Calculated properties

## LaSc3O6 in No. 146
r²SCAN+D3(BJ)-ATM results
mean atomic volume: 12.6 Å³/atom